crystal  space group  functional  net spin moment [μB/atom]
AsCuMg₂S  P3m1, No. 156  DFT (r2SCAN)  0.00
P₃Pt₉Sb₂Sr  P6₃/mmc, No. 194  DFT (r2SCAN)  0.00